Computed values

cubic Ni2B (space group Fm-3m), neutral V_B defect, supercell of 24 atoms, under boron-rich conditions by DFT (LDA) (remark: doubtful: it includes the strain energy of another functional's geometry) → E_form 2.72 eV
tetragonal Mg5RhAg (space group P4/mmm), neutral Ag_i defect, 28-atom cell, chemical potentials of the pure elements by DFT-PBEsol → E_form -0.82 eV
tetragonal YFe2GeP (space group I4mm), neutral Fe_P defect, 25-atom cell, chemical potentials of the pure elements by SCAN+rVV10 (remark: doubtful: it includes the strain energy of another functional's geometry) → E_form 3.77 eV
Ti4CoCu3 (space group I4mm), neutral Ti vacancy (site 2 of 3), 32-atom cell, from the pure elements by DFT-r2SCAN → E_form 2.53 eV
orthorhombic MnSnSb2O8 (space group Cmmm), neutral Mn_Sb defect, 24-atom cell, chemical potentials of the pure elements by DFT-PBEsol (remark: not the ground state) → E_form -0.94 eV
orthorhombic In4Al2P3As3 (space group Pmm2), neutral V_As defect (site 1 of 3), 24-atom cell, chemical potentials of the pure elements by DFT (LDA) (remark: doubtful: it includes the strain energy of another functional's geometry) → E_form 3.24 eV
monoclinic Pt4Pd3Ni (space group C2/m), neutral Pd_Pt defect (next to 1 Ni, 7 Pd and 4 Pt), 32-atom cell, chemical potentials of the pure elements by DFT-r2SCAN → E_form 0.02 eV
cubic Ti3HfCN3 (space group Pm-3m), neutral N_C defect, 32-atom cell, chemical potentials of the pure elements by DFT-HSE06 (remark: doubtful: it includes the strain energy of another functional's geometry) → E_form -1.31 eV
trigonal MgCd5S4Te2 (space group P3m1), neutral V_Te defect (next to 1 Cd and 3 Mg), 36-atom cell, chemical potentials of the pure elements by DFT-HSE06 → E_form 3.04 eV
YAlSi (space group P31m), neutral B interstitial, 27-atom cell, from the pure elements by DFT-PBEsol → E_form 0.70 eV
Ag3Sn (space group I4/mmm), neutral Ag vacancy (site 1 of 2), 32-atom cell, Ag-rich by MACE-MPA-0 (machine-learned potential) → E_form 0.39 eV
triclinic BaAgF5 (space group P-1), neutral V_F defect (site 2 of 5), 28-atom cell, chemical potentials of the pure elements by rMS-RPBEl (remark: doubtful: it includes the strain energy of another functional's geometry) → E_form 1.72 eV